compound & space group & system & functional & result \\
\hline
ScTiPbN & P-3m1 & P-3m1 order with 17% unlike pairs & TM & density of states within about 0.4 eV of the Fermi energy 0.520 states/eV per atom \\
Ti2Mo2C3 & R3m & - & GGA-PBEsol & cell volume per atom 11.1 A^3/atom \\
trigonal Ga$_{2}$AlN$_{2}$P & P3m1, no. 156 & P = 20 GPa & r²SCAN & cell volume per atom 12.3 A^3/atom \\
In4PAsSb2 & C2 & - & GGA-PBEsol & configurational energy (I$\bar{4}$2m ordering taken as zero) -18.45 meV per atom \\
NbAg & P4/mmm & - & r2SCAN-L & cell volume per atom 17.6 A^3/atom \\
orthorhombic RhNiCu$_{2}$Al$_{4}$ & Imm2, no. 44 & - & r²SCAN & enthalpy of formation -0.58 eV/atom \\
tetragonal Rh$_{5}$Ni$_{2}$ & I4/mmm, no. 139 & P = 4 GPa & GGA-PBEsol & cell volume per atom 12.5 A^3/atom \\
cubic CsLiLaRuO$_{6}$ & F$\bar{4}$3m, no. 216 & - & GGA-PBEsol & enthalpy of formation -1.70 eV/atom \\